Ge2TiZr2 in #127 by LDA => DOS within ~0.2 eV of EF 1.035 states/eV per atom
HS2Ta in #160 by rev-vdW-DF2 => bulk elastic modulus 59 GPa